DFT results

We ran ωB97M-V//ωB97X-D3(BJ) on gaseous TiCl(OMe) (name: chloro(methoxo)titanium) and found that its Ti 3d character of the orbital vacated on vertical ionization is 52 %, its Ti 4s character of the orbital vacated on vertical ionization is 43 % and its RMS radius of the orbital vacated by vertical ionization is 1.5 Å.
We ran PBEsol ΔSCF on r2SCAN+rVV10 geometries on a surface Mo atom (bonded to 10 Mo, and to O of the adsorbate; 0.1 Å above the adsorbate-free surface's top heavy atom; one of 3 alike) beside reacted RuO4 (split into ORu (on Mo) and 3 × O (on Mo)) on clean Mo(110) (coverage = 0.89/nm2) (remark: its lab check passed, but had no case like this; other products may be lower) and found that its Mo 3d5/2 core-level binding energy (CLBE, Fermi-level reference, aligned to one measured peak) is 227.98 eV and its Mo 3d5/2 chemical shift referenced to the substrate's own Mo 3d5/2 line is 0.08 eV.